Computed values

| Formula | Symmetry | Case | Theory | Defect formation enthalpy ΔHf [eV] |
|---|---|---|---|---|
| CdMg2O4Zn | P3m1, no. 156 | neutral Mg-on-Cd antisite (Mg(Cd)), pure-element reservoirs, 32-atom supercell | GGA-PBEsol | -3.46 |